Q: What does r2SCAN give for monoclinic LiTlIrF₆ [C2/c]?
A: The ΔHf is -2.12 eV atom⁻¹.

Q: What does r2SCAN give for tetragonal La₂Pd₂Ga [P4/mbm]?
A: The ΔHf is -0.83 eV atom⁻¹.

Q: What does r2SCAN give for monoclinic YPd₈Ag₂ [C2/m]?
A: The ΔHf is -0.34 eV atom⁻¹.

Task: estimate the r2SCAN result for tetragonal MnAl₂ [I4₁/amd].
Answer: ΔHf -0.24 eV atom⁻¹

Q: What does r2SCAN give for tetragonal BaSr₃Mg₄ [P4/mmm]?
A: The ΔHf is -0.05 eV atom⁻¹.

Q: What does r2SCAN+rVV10 give for Ba2AgO2Cl [R-3m]?
A: The ΔHf is -2.28 eV atom⁻¹.

Q: What does r2SCAN give for rhombohedral CeY₃Ru₃ [R3m]?
A: The ΔHf is -0.40 eV atom⁻¹.

Task: estimate the r2SCAN result for monoclinic ZrRhSi [P2₁/m].
Answer: ΔHf -1.14 eV atom⁻¹

Q: What does r2SCAN+rVV10 give for triclinic FrCl₄ [P1]?
A: The ΔHf is -1.06 eV atom⁻¹.

Q: What does r2SCAN+rVV10 give for RbICl6 [C2/c]?
A: The ΔHf is -0.86 eV atom⁻¹.

Task: estimate the r2SCAN+rVV10 result for BaAu2BiSb [P21/m].
Answer: ΔHf -0.60 eV atom⁻¹

Task: estimate the r2SCAN result for monoclinic ScAs₃O₉ [Cc].
Answer: ΔHf -1.77 eV atom⁻¹

Q: What does r2SCAN give for hexagonal ScIrGa [P6̄2m]?
A: The ΔHf is -0.92 eV atom⁻¹.

Q: What does r2SCAN give for ThNpS3 [Pnma]?
A: The ΔHf is -2.23 eV atom⁻¹.

Task: estimate the r2SCAN result for Cu14InGa [P4/mmm].
Answer: ΔHf -0.01 eV atom⁻¹

Q: What does r2SCAN give for orthorhombic TiVPd₄ [Pmmm]?
A: The ΔHf is -0.47 eV atom⁻¹.